formula & case & theory & remark & NQCC C_Q for ¹⁷O [MHz] \\
\hline
InGaZnO$_{4}$ in the amorphous phase & O atom (bonded to 1 In, 1 Ga and 2 Zn; to 2 In and 1 Ga without the defect; 3.56 Å from the defect) at an O vacancy holding one H (charge -1; as H on metal; the missing O was bonded to 1 In and 3 Zn; nearest metals Zn at 1.7 Å, Zn at 1.9 Å, Zn at 2.6 Å, In at 3.1 Å and Ga at 3.3 Å) & LAK on r2SCAN geometries & such values missed their lab check; a learned potential made the glass; metals trap two of the electrons, and in HSE06 such forms are almost never as stable as charge +1 & -2.39 \\